First-principles data

Calculations on TlCu6O8Br (Fm-3m) with r²SCAN yield a Bader partial charge averaged over Tl sites of 1.69 e, a Bader partial charge averaged over Cu sites of 1.20 e, a Bader partial charge averaged over Br sites of -0.70 e and a Bader partial charge averaged over O sites of -1.03 e.
Calculations on BaCo4InO7 (P1) with r2SCAN+U shifted to the HSE06 gap yield a refractive index for 589 nm light polarised at an angle of 41° to the a-axis of 2.02, a n(589 nm) at 49° from the b axis of 2.21 and a refractive index (589 nm, 36° from c) of 2.30.